Simulation summary

Within r²SCAN, PdCu6Zn in P-6m2 is found to have a R(450 nm) of 61 %, a R(550 nm) of 68 %, a R(633 nm) of 71 % and a R(650 nm) of 72 %.
BaMg3Ag in P21/m was studied in r²SCAN, where its R(450 nm) equals 68 %, its R(550 nm) equals 69 %, its R(633 nm) equals 69 % and its R(650 nm) equals 70 %.
Ba3Mg2Bi4 in C2/m was studied in r2SCAN+rVV10, where its R(450 nm) equals 44 %, its R(550 nm) equals 41 %, its R(633 nm) equals 39 % and its R(650 nm) equals 39 %.
Within r²SCAN, Cu8Ge2As in Immm is found to have a R(450 nm) of 51 %, a R(550 nm) of 40 %, a R(633 nm) of 41 % and a R(650 nm) of 44 %.
Within r²SCAN, Ba2Ag3Ga4Al in P-4m2 is found to have a R(450 nm) of 50 %, a R(550 nm) of 56 %, a R(633 nm) of 62 % and a R(650 nm) of 62 %.
Ta3Rh in P4/mmm was studied in r²SCAN, where its R(450 nm) equals 53 %, its R(550 nm) equals 62 %, its R(633 nm) equals 63 % and its R(650 nm) equals 64 %.
HfCuZn2 in Cmcm was studied in r²SCAN, where its R(450 nm) equals 55 %, its R(550 nm) equals 55 %, its R(633 nm) equals 55 % and its R(650 nm) equals 56 %.
K3AgSe4 in Immm was studied in r2SCAN+rVV10, where its R(450 nm) equals 17 %, its R(550 nm) equals 9 %, its R(633 nm) equals 15 % and its R(650 nm) equals 16 %.
Within r²SCAN, Sr3Ag4Zn4 in Immm is found to have a R(450 nm) of 71 %, a R(550 nm) of 74 %, a R(633 nm) of 76 % and a R(650 nm) of 76 %.
CoPtSn4 in R-3m was studied in r²SCAN, where its R(450 nm) equals 53 %, its R(550 nm) equals 53 %, its R(633 nm) equals 59 % and its R(650 nm) equals 57 %.
Within r²SCAN, LaAgZnAl in F-43m is found to have a R(450 nm) of 51 %, a R(550 nm) of 59 %, a R(633 nm) of 69 % and a R(650 nm) of 69 %.
Within r²SCAN, SnMo6Se8 in R-3 is found to have a R(450 nm) of 44 %, a R(550 nm) of 41 %, a R(633 nm) of 43 % and a R(650 nm) of 42 %.
Na4ZnCr3O8 in R-3m was studied in r2SCAN+U, where its R(450 nm) equals 13 %, its R(550 nm) equals 10 %, its R(633 nm) equals 9 % and its R(650 nm) equals 8 %.
Ta4WMn5 in P4/mmm was studied in r²SCAN, where its R(450 nm) equals 59 %, its R(550 nm) equals 60 %, its R(633 nm) equals 59 % and its R(650 nm) equals 59 %.
Within r²SCAN, Hf3Pd4P3 in Pnma is found to have a R(450 nm) of 51 %, a R(550 nm) of 51 %, a R(633 nm) of 50 % and a R(650 nm) of 50 %.
Within r²SCAN, ScRhPtGa in I-4m2 is found to have a R(450 nm) of 48 %, a R(550 nm) of 53 %, a R(633 nm) of 55 % and a R(650 nm) of 56 %.